First-principles data

## Be1 Te2 Zn1 (Pmc21, No. 26)
r²SCAN+rVV10 and r²SCAN results
mean longitudinal polar phonon: 34 meV